Computed values

I8K2Sr3 in C2/m by r2SCAN+rVV10 -> mean Bader atomic volume of potassium 23.3 Å^3, mean Bader atomic volume of strontium 20.4 Å^3, mean Bader atomic volume of iodine 58.8 Å^3
As2Ca2Ni in C2/m by r²SCAN -> mean Bader atomic volume of calcium 14.2 Å^3, mean Bader atomic volume of nickel 18.1 Å^3, mean Bader atomic volume of arsenic 30.5 Å^3
AgCd3Cl8 in C2/m by r2SCAN+rVV10 -> mean Bader atomic volume of silver 16.5 Å^3, mean Bader atomic volume of cadmium 15.7 Å^3, mean Bader atomic volume of chlorine 28.4 Å^3
Dy4Po3S4 in C2/m by r2SCAN+rVV10 -> mean Bader atomic volume of dysprosium 16.5 Å^3, mean Bader atomic volume of polonium 43.3 Å^3, mean Bader atomic volume of sulfur 28.0 Å^3
Ni2Rh5Ru in I4/mmm by r²SCAN -> mean Bader atomic volume of nickel 10.3 Å^3, mean Bader atomic volume of ruthenium 13.9 Å^3, mean Bader atomic volume of rhodium 14.1 Å^3
LaMgRhSn2 in P4/nmm by r²SCAN -> mean Bader atomic volume of lanthanum 24.3 Å^3, mean Bader atomic volume of magnesium 8.3 Å^3, mean Bader atomic volume of rhodium 22.9 Å^3, mean Bader atomic volume of tin 32.8 Å^3
In4LaRh2 in Pnma by r²SCAN -> mean Bader atomic volume of lanthanum 22.2 Å^3, mean Bader atomic volume of rhodium 22.6 Å^3, mean Bader atomic volume of indium 21.0 Å^3
AgPt2Se4 in P2/m by r²SCAN -> mean Bader atomic volume of silver 22.0 Å^3, mean Bader atomic volume of platinum 19.1 Å^3, mean Bader atomic volume of selenium 24.1 Å^3
ClHK2O in P2_1/m by r²SCAN -> mean Bader atomic volume of potassium 21.2 Å^3, mean Bader atomic volume of oxygen 20.7 Å^3, mean Bader atomic volume of hydrogen 3.7 Å^3, mean Bader atomic volume of chlorine 37.7 Å^3
Sr4ZnIn2 in R-3m by r²SCAN -> mean Bader atomic volume of strontium 25.1 Å^3, mean Bader atomic volume of zinc 36.0 Å^3, mean Bader atomic volume of indium 62.3 Å^3
La2Au2Zn in P4/mbm by r²SCAN -> mean Bader atomic volume of lanthanum 22.9 Å^3, mean Bader atomic volume of gold 28.7 Å^3, mean Bader atomic volume of zinc 26.1 Å^3
Au3SiSr in P4/nmm by r²SCAN -> mean Bader atomic volume of strontium 18.5 Å^3, mean Bader atomic volume of gold 25.1 Å^3, mean Bader atomic volume of silicon 13.5 Å^3
O7P2Sn2 in C2/c by r2SCAN+rVV10 -> mean Bader atomic volume of tin 22.8 Å^3, mean Bader atomic volume of phosphorus 2.8 Å^3, mean Bader atomic volume of oxygen 16.0 Å^3
Cs2F10H4Pd in P2_1/c by r²SCAN -> mean Bader atomic volume of cesium 34.6 Å^3, mean Bader atomic volume of palladium 10.4 Å^3, mean Bader atomic volume of hydrogen 1.0 Å^3, mean Bader atomic volume of fluorine 16.5 Å^3
CuRh3Y4 in P4/mmm by r²SCAN -> mean Bader atomic volume of yttrium 15.0 Å^3, mean Bader atomic volume of rhodium 26.5 Å^3, mean Bader atomic volume of copper 21.7 Å^3
Rh2In3 in Immm by r²SCAN -> mean Bader atomic volume of rhodium 19.8 Å^3, mean Bader atomic volume of indium 18.0 Å^3
Al2Au7Cu2 in C2/m by r²SCAN -> mean Bader atomic volume of copper 11.8 Å^3, mean Bader atomic volume of gold 21.3 Å^3, mean Bader atomic volume of aluminum 6.4 Å^3
As2Mg2Ra in P-3m1 by r2SCAN+rVV10 -> mean Bader atomic volume of radium 32.1 Å^3, mean Bader atomic volume of magnesium 7.3 Å^3, mean Bader atomic volume of arsenic 46.2 Å^3
pyrite-type NiSe2 in Pa-3 by r²SCAN -> mean Bader atomic volume of nickel 11.5 Å^3, mean Bader atomic volume of selenium 21.7 Å^3
Ca3Zn4 in Cmcm by r²SCAN -> mean Bader atomic volume of calcium 16.4 Å^3, mean Bader atomic volume of zinc 28.8 Å^3
O8P2TiV in P1 by r2SCAN+U -> mean Bader atomic volume of titanium 7.2 Å^3, mean Bader atomic volume of vanadium 10.5 Å^3, mean Bader atomic volume of phosphorus 2.8 Å^3, mean Bader atomic volume of oxygen 15.2 Å^3
F11Os2Sr in I4/mcm by r²SCAN -> mean Bader atomic volume of strontium 17.1 Å^3, mean Bader atomic volume of osmium 11.1 Å^3, mean Bader atomic volume of fluorine 14.7 Å^3
SrAg2Ga in P63/mmc by r²SCAN -> mean Bader atomic volume of strontium 21.4 Å^3, mean Bader atomic volume of silver 26.0 Å^3, mean Bader atomic volume of gallium 23.8 Å^3
AlRh2Ti in I4/mmm by r²SCAN -> mean Bader atomic volume of rhodium 20.4 Å^3, mean Bader atomic volume of titanium 9.0 Å^3, mean Bader atomic volume of aluminum 6.4 Å^3
Fe2O9Sr3Tc in C2/m by r2SCAN+U -> mean Bader atomic volume of strontium 15.6 Å^3, mean Bader atomic volume of iron 7.3 Å^3, mean Bader atomic volume of technetium 8.7 Å^3, mean Bader atomic volume of oxygen 12.4 Å^3
InMg3Y4 in R-3m by r²SCAN -> mean Bader atomic volume of yttrium 22.0 Å^3, mean Bader atomic volume of magnesium 28.4 Å^3, mean Bader atomic volume of indium 44.9 Å^3
Zn3Ga13 in Cm by r²SCAN -> mean Bader atomic volume of zinc 15.6 Å^3, mean Bader atomic volume of gallium 18.0 Å^3
Ga3MgSr2 in Fmmm by r²SCAN -> mean Bader atomic volume of strontium 20.9 Å^3, mean Bader atomic volume of magnesium 12.5 Å^3, mean Bader atomic volume of gallium 34.7 Å^3
α-Li3N by r²SCAN -> mean Bader atomic volume of lithium 3.6 Å^3, mean Bader atomic volume of nitrogen 32.8 Å^3
Al2RhC4O4Cl7 in P-1 by r2SCAN+rVV10 -> mean Bader atomic volume of aluminum 4.5 Å^3, mean Bader atomic volume of rhodium 19.1 Å^3, mean Bader atomic volume of carbon 9.5 Å^3, mean Bader atomic volume of oxygen 19.5 Å^3, mean Bader atomic volume of chlorine 34.2 Å^3
NbPt4Zr in C2/m by r²SCAN -> mean Bader atomic volume of zirconium 12.0 Å^3, mean Bader atomic volume of niobium 12.0 Å^3, mean Bader atomic volume of platinum 19.3 Å^3
Al2Pt3 in I4/mmm by r²SCAN -> mean Bader atomic volume of platinum 21.3 Å^3, mean Bader atomic volume of aluminum 4.6 Å^3